Simulation summary

a Si dangling bond (backed by three Si) near the interface of HfO2/SiO2 on Si(001) (model 2), 0.6 Å into the Si from interface 4, the lower (001) face of Si against SiO2 / TASK (remark: one site in one model; shallow levels aren't counted) / energetically favored charge state with EF at the VBM of silicon: 0.00 e / equilibrium charge state at EF = EC in Si: -1 e
an O vacancy with added F near the interface of Al2O3 on Si(001), 0.2 Å into the amorphous Al2O3 from interface 1, the upper (001) face of Si against Al2O3 / r2SCAN meta-GGA (remark: one site in one model; shallow levels aren't counted) / energetically favored charge state with EF at the VBM of silicon: 1 e / equilibrium charge state at EF = EC in Si: -1 e
interstitial H near the interface of Si4O5N2 on Si(001), 2.5 Å into the Si from interface 2, bonded to 2 Si at charge +1, bonded to 1 Si at charge -1 / TASK (remark: one site in one model; shallow levels aren't counted; its depth differs with its charge) / energetically favored charge state with EF at the VBM of silicon: 1 e / equilibrium charge state at EF = EC in Si: -1 e
interstitial H near the interface of SiO2 on Si(001) (model 2), 0.4 Å into the Si from interface 2, bonded to 2 Si at charge +1, bonded to 1 Si at charge -1 / HSE06 hybrid DFT (remark: one site in one model; shallow levels aren't counted; its depth differs with its charge) / energetically favored charge state with EF at the VBM of silicon: 1 e / equilibrium charge state at EF = EC in Si: -1 e